Calculated properties

tetragonal zirconium(IV) oxide, substitutional Mn impurity at the Zr site | DD-RSH-CAM | dNN(Mn–O) at q = -2 2.13 Å | off-center distance of the Mn dopant, charge state -2 0.01 Å | dNN(Mn–O) at q = -3 2.12 Å | off-center distance of the Mn dopant, charge state -3 0.09 Å
HfO2 (hafnium(IV) oxide) in Pca2_1, substitutional Mn impurity at the Hf site | HSE06 (remark: this charge state isn't settled) | dNN(Mn–O) at q = +3 1.86 Å | off-center distance of the Mn dopant, charge state +3 0.37 Å | dNN(Mn–O) at q = +1 1.87 Å | off-center distance of the Mn dopant, charge state +1 0.39 Å | dNN(Mn–O) at q = 0 1.86 Å | off-center distance of the Mn dopant, charge state 0 0.31 Å
rutile (titanium(IV) oxide), interstitial Mn | r²SCAN (remark: this charge state isn't settled) | dNN(Mn–O) at q = +3 1.82 Å